* zinc-blende gallium monoarsenide, H interstitial adjacent to the As vacancy, charge -1, spin 1/2, about C1 symmetry, nucleus: Ga with 1 H at 1.58 Å and 3 As at 2.44 to 2.47 Å, 3.92 Å from the atom with the most spin: HSE06 (remark: this charge is never the stable one) Voronoi spin population of the atom 0.014 electrons, Ns↑ − Ns↓ in the atom's PAW sphere 0.008 electrons, p contribution to the site's PAW-sphere spin magnetisation 0.017 electrons, d-orbital spin population in the atom's PAW sphere 0.001 electrons
* monoclinic hafnium dioxide (P2_1/c, monoclinic), Hf interstitial, total magnetic moment 1 μB for q = +3 and 0 μB for q = +2: DD-r2SCAN + one-dimensional multiphonon theory with HSE06 coupling (remark: other routes probably dominate; such values missed their lab check badly, and real capture can be far faster) direct nonradiative multiphonon electron capture cross section at T = 300 K, initial charge state +3 1.5e-18 cm²
* amorphous SiO2 with 1.4 free OH per nm², reaction Si* + TaCl5(g) → [1 Ta in Si's place, with 1 Cl adsorbed]* + SiCl4(g) at a top Si atom (originally bonded to 4 O), 1.45 nm² cell: rev-vdW-DF2//r2SCAN+rVV10 (remark: not checked against measurements; one patch of a glass that a learned potential made; the site is in a strained three-membered ring; the surface is metastable, as it has a lower form) ΔE_conv -0.18 eV
* gas-phase dissociative electron attachment e⁻ + InMeI2 → InI2 + CH3⁻: r2SCAN-D4//ωB97X-D3(BJ) (remark: not checked against measurements) thermochemical threshold Eth(0 K) 2.36 eV